At the LDA level, the (100) surface of Pb3SnSe4 (I4/mmm) (6.1 Å film) shows a conduction band minimum below the vacuum level of 3.5 eV. At the PBEsol level, InAlAsSb(1 1 0) (Pmn21, No. 31) (15.0 Å thick film) shows a conduction band minimum below the vacuum level of 4.0 eV. At the SG4 level, CoPS(0 1 0) (P21/c, No. 14) (13.4 Å thick film) shows a conduction band minimum below the vacuum level of 4.8 eV. At the optB88-vdW level, the (100) surface of MgZnSe2 (Pna21) (10.6 Å film) shows a conduction band minimum below the vacuum level of 3.8 eV. According to optPBE-vdW, Ca2LuSbO6(11-20) (R-3, No. 148) (8.6 Å thick film) has a conduction band minimum below the vacuum level of 3.7 eV. According to r²SCAN, the (11-20) surface of KBrF6 (R-3m) (11.5 Å film) has a conduction band minimum below the vacuum level of 4.5 eV. At the HSE06 level, the (11-20) surface of NaMgCuF6 (P312) (7.7 Å film) (remark: doubtful: the run may have ended in a false, metastable or unconverged electronic or spin state) shows a conduction band minimum below the vacuum level of 7.0 eV. At the WC level, KTlCl2(1 1 0) (Fm-3m, No. 225) (5.3 Å thick film) shows a conduction band minimum below the vacuum level of 1.7 eV. At the r²SCAN level, the (11-20) surface of Cd4ZnSTe4 (R3m) (8.9 Å film) shows a conduction band minimum below the vacuum level of 3.8 eV. At the HSE06 level, the (100) surface of AgGaS2 (Pmn21) (3.9 Å film) shows a conduction band minimum below the vacuum level of 3.2 eV. According to HSE06, Cs2SnCl2At2(1 0 0) (I4/mmm, No. 139) (8.3 Å thick film) has a conduction band minimum below the vacuum level of 2.6 eV. At the LDA level, the (010) surface of Zn5S3Se2 (Imm2) (9.7 Å film) shows a conduction band minimum below the vacuum level of 4.1 eV. At the PBEsol+D3 level, a two-dimensional structure of Tl2O2ClBr (Pmm2, No. 25) (1-layer-thick film) (remark: doubtful) shows a conduction band minimum below the vacuum level of 6.1 eV. According to HSE06, the (010) surface of IrAsTe (Pca21) (18.5 Å film) has a conduction band minimum below the vacuum level of 4.2 eV. At the PBEsol level, a two-dimensional structure of CdPSe2S shows a conduction band minimum below the vacuum level of 4.1 eV. At the HSE03 level, CuSbSe(1 0 0) (Pmn21, No. 31) (3.8 Å thick film) (remark: doubtful: this k-mesh is coarse for a metal) shows a conduction band minimum below the vacuum level of 4.3 eV. According to r2SCAN+D3(BJ), a two-dimensional structure of ThNI (P4/nmm, No. 129) (3 ML) has a conduction band minimum below the vacuum level of 3.1 eV. According to r²SCAN, CdZn4Se3Te2(0 1 0) (Imm2, No. 44) (6.3 Å thick film) has a conduction band minimum below the vacuum level of 3.6 eV. According to rVV10, a film with its surfaces parallel to the (110) planes of BeGeN2 (ca. 7 Å thick, in the ordered crystal's own setting, outermost Be sites occupied by Ca) has a conduction band minimum below the vacuum level of 2.1 eV. According to r2SCAN+SOC, the (110) surface of BaSrAgBi (F-43m) (5.7 Å film) has a conduction band minimum below the vacuum level of 2.5 eV. At the HSE06 level, Th2N2Se(11-20) (P-3m1, No. 164) (4.0 Å thick film) shows a conduction band minimum below the vacuum level of 2.3 eV. At the r2SCAN+rVV10 level, Pb2Sn4S3Se3(1 1 0) (P2/m, No. 10) (10.8 Å thick film) shows a conduction band minimum below the vacuum level of 4.2 eV. According to rSCAN, PbCdSe2(10-10) (P63mc, No. 186) (11.0 Å thick film) has a conduction band minimum below the vacuum level of 3.9 eV. At the WC level, the (100) surface of In4GaAs5 (I-4) (9.5 Å film) shows a conduction band minimum below the vacuum level of 3.7 eV.